Calculated properties

Si: silicon with 1 B and 3 O added, and 1 Si removed, in charge state −1, structure 70e300; r2SCAN meta-GGA; E_rel (start = 0): -0.49 eV